Computed values

Q: What does r²SCAN+rVV10 give for orthorhombic BaPdBi<sub>2</sub> [Cmmm, no. 65]?
A: The elastic modulus c<sub>44</sub> is 51.7 GPa, the elastic modulus c<sub>55</sub> is 7.2 GPa and the elastic modulus c<sub>66</sub> is 9.0 GPa.